Simulation summary

crystal  symmetry  system  method  CO adsorption energy (HSE06) [eV]
RhAlF₆  P2₁/c, monoclinic  (011) facet  the study of adsorption in HSE06 (starting from r²SCAN's structures)  -2.29